DFT results

formula	symmetry	method	remark	result
NbSiP	Pnma, orthorhombic	r2SCAN	-	net spin moment 0.00 μB per atom
Cd7Zn24GaPTe31	R3m	HSEsol	-	net spin moment 0.00 μB per atom
ScHf₆N₈	Fm3̄m, cubic	r2SCAN+rVV10	-	bulk modulus 259 GPa
Ti7S6	P63/mmc	r2SCAN+D4	-	ρ 4.15 g/cm³; formation energy ΔE_cp relative to the most competing phases 242 meV/atom; N(E_F) 0.49 per eV per atom
MgSeO₄·2H₂O	R3, rhombohedral	r2SCAN	-	bulk modulus 38 GPa
Ti3Ge2Si2Se	I-4m2	r2SCAN	-	modulus of elasticity in shear 88 GPa; tensile modulus 213 GPa
iron oxyfluoride (FeOF)	Pbam, orthorhombic	r2SCAN+U	-	modulus of elasticity in shear 67 GPa; tensile modulus 173 GPa
neodymium orthoantimonate (NdSbO₄)	C2/c, monoclinic	r2SCAN	-	bulk modulus 149 GPa
In31TcO31N	Cm	r2SCAN	the magnetic order is undecided	net spin moment 0.05 μB per atom
KGd(CO3)2	C2/c	HSE06	-	theoretical min. direct gap 6.15 eV
rock-salt lithium bromide(110)	-	r2SCAN+rVV10	-	E_surf 0.34 J m⁻²
KNaMgSnSe₄	P2/c, monoclinic	r2SCAN+rVV10	-	elongation of the equilibrium morphology 1.13; flatness of the crystal's equilibrium form 1.06; percentage area of the main crystallographic form in the equilibrium habit 54 %; weighted surface energy of the Wulff shape 0.36 J m⁻²; formation energy of a 5 nm nanoparticle -1.031 eV atom⁻¹; particle sphericity from the Wulff construction 0.84
Li₄La₂BeSiO₈(101)	P4̄2m, tetragonal	r2SCAN	-	VBM depth below vacuum 4.16 eV
Ni₅Pd₇(201̄)	C2/m, monoclinic	r2SCAN	-	E_surf 1.67 J m⁻²
AgMgZnAlTe₄	I4̄, tetragonal	r2SCAN+rVV10	-	E_form -0.58 eV atom⁻¹
LiAlTiO₄	P4₁22, tetragonal	DD-r2SCANH	-	theoretical electronic band gap 6.98 eV